DFT results

DFT-r2SCAN run on Ba3WO6 [Fm-3m] (remark: elastically unstable) finished: ρ_calc = 6.62 g/cm3
DFT-r2SCAN run on O₃SiSr [#2] finished: Si 3p PDOS per atom integrated over occupied states = 0.9, barycentre of the filled part of the Si 3p band referenced to the valence band edge Ev = -3.92 eV, O 2p PDOS per atom integrated over occupied states = 5.2, barycentre of the filled part of the O 2p band referenced to the valence band edge Ev = -2.13 eV
r²SCAN+rVV10 run on Cs₂HfS₄Zn [#70] finished: energy spacing of the two uppermost valence bands = 0.00 eV
DFT-r2SCAN run on WRh3 [Pmmn] finished: wavelength of the reflectance dip = 720 nm, reflectance at the dip = 60 %
DFT-r2SCAN run on AsCaRh [#139] finished: absorption cross section per unit volume of a small sphere in water from 400 to 700 nm = 19 μm²/μm³, absorption cross section per unit volume of a small sphere in water from 700 to 1350 nm = 6.6 μm²/μm³
DFT-r2SCAN run on GaGe₂Sc [#123] finished: cell volume per atom = 17.7 Å³/atom
DFT-r2SCAN run on Sc2V4Zn3C3 [C2/c] finished: cell volume per atom = 12.9 Å³/atom
DFT-r2SCAN run on Ba4Al5 [P63/mmc] finished: bulk elastic modulus = 29 GPa
r²SCAN with spin–orbit coupling run on CsRbSnTe3 [P-1] finished: r2SCAN Eg w/ SOC = 1.21 eV
r²SCAN+rVV10 run on CuSnTe₃Y [#11] finished: Te 5s PDOS per atom integrated over occupied states = 1.8, barycentre of the filled part of the Te 5s band referenced to the valence band edge Ev = -11.22 eV, Te 5p PDOS per atom integrated over occupied states = 4.6, barycentre of the filled part of the Te 5p band referenced to the valence band edge Ev = -2.67 eV
DFT-HSE06 run on AmCl₆Rb [#12] finished: calculated band gap = 1.29 eV
DFT-r2SCAN run on B₅Ir₆Y [#12], 193Ir Mössbauer spectrum finished: average Mössbauer isomer shift (IS) referenced to iridium metal = 0.10 mm/s
DFT-r2SCAN run on GeNb₈ [#69] finished: ωp = 3.49 eV, rms electron group velocity at EF = 3.23 ×10⁵ m/s, product of electrical resistivity ρ and carrier mean free path λ = 14.0 ×10⁻¹⁶ Ω m², plasma frequency along the direction where it is lowest = 2.82 eV, ωp,max = 3.88 eV, ρ0λ along the best axis = 11.6 ×10⁻¹⁶ Ω m²
DFT-r2SCAN run on BGa₃Ta₅ [#193] finished: NN Ta–B separation = 2.30 angstrom, Ta–Ta nearest-neighbor distance = 2.65 angstrom, NN Ta–Ga separation = 2.71 angstrom
DFT-r2SCAN run on CrNiRh [#44] finished: chromium 3d density of states at the Fermi energy per eV per chromium atom = 0.84, nickel 3d density of states at the Fermi energy per eV per nickel atom = 0.86, rhodium 4d density of states at the Fermi energy per eV per rhodium atom = 0.71
DFT-r2SCAN run on CuF₆PdRb₂ [#139] finished: E above hull = 9 meV/atom, cohesive energy = 3.73 eV per atom, ρ_calc = 5.09 g/cm3
DFT-r2SCAN run on CuHf₂Zn₃ [#25] finished: heat of formation = -0.23 eV per atom
r²SCAN+rVV10 shifted to the HSE06 gap run on Cs₃Dy₂ScTe₆ [#12] (remark: 4f levels left out) finished: calculated absorption onset energy minus bandgap = 0.82 eV, threshold energy for direct absorption of 10 per micrometer = 2.72 eV, direct absorption coefficient at 589 nm = 0.00 per μm, ideal PCE at 0.5 μm absorber thickness (direct transitions only) = 7.4 %
DFT-r2SCAN run on Ga₃PdSn₄Sr₂ [#115] finished: maximum ρλ over the transport axes = 89.6 ×10⁻¹⁶ Ω m²
r²SCAN+U run on Ra2FeWO6 [I4/mmm] finished: cell volume per atom = 14.3 Å³/atom
DFT-r2SCAN run on CoRh₂Zn [#225] finished: heat of formation = -0.21 eV per atom
r²SCAN+U run on TaWO5 [C2/c] finished: maximum spin moment within an atomic sphere = 0.41 Bohr magnetons, total energy of the lowest non-AM ordering minus that of the lowest AM ordering = -0.4 meV per magnetic atom
DFT-r2SCAN run on YS2 [P21/c] finished: shear modulus G = 47.6 GPa, Young's modulus E = 120 GPa, lateral contraction ratio ν = 0.26, ρ_calc = 4.19 g/cm3, inverse volume compressibility = 84.2 GPa, universal anisotropy = 0.26; vs expt.: YS2 (phase not stated): density = 4.35 g/cm³ (x-ray)
DFT-r2SCAN run on KO₁₂P₄Pr [#4] finished: K 3p PDOS per atom integrated over occupied states = 6.0, barycentre of the filled part of the K 3p band referenced to the valence band edge Ev = -10.75 eV, Pr 5d PDOS per atom integrated over occupied states = 1.1, barycentre of the filled part of the Pr 5d band referenced to the valence band edge Ev = -3.53 eV, P 3p PDOS per atom integrated over occupied states = 1.1, barycentre of the filled part of the P 3p band referenced to the valence band edge Ev = -5.59 eV